First-principles data

| Compound | System | Functional | a_iso(¹⁴N) [MHz] | ¹⁴N dipolar HFCC A_dip (A∥ = A_iso + 2A_dip) [MHz] | ¹⁴N nuclear quadrupole coupling constant [MHz] | Site spin magnetisation (Voronoi-cell integration) [electrons] |
|---|---|---|---|---|---|---|
| AlN | N-B pair (N_i–B_Al), charge +2, spin 1/2, about Cs symmetry, nucleus: N with 1 B at 1.47 Å and 3 Al at 1.91 to 2.05 Å, 2.38 Å from the atom with the most spin, mean of 2 alike | PBEsol on HSE06 geometries | 5.26 | 1.82 | -1.38 | 0.032 |